Simulation summary

formula & system & theory & remark & ¹¹⁵In NQCC (C_Q) [MHz] & EFG asymmetry parameter η \\
\hline
low-density non-crystalline InGaZnO$_4$ (mass density 5.53 g/cm³) & In atom (bonded to 5 O; 3.61 Å from the defect) at interstitial H (charge -1; as H on metal; nearest metals In at 1.9 Å, In at 2.0 Å, In at 3.6 Å, In at 3.7 Å and In at 3.7 Å) & DFT-r2SCAN & such values missed their lab check, which had only other elements; a learned potential made the glass; usually not the lowest form at this charge & -217 & 0.70 \\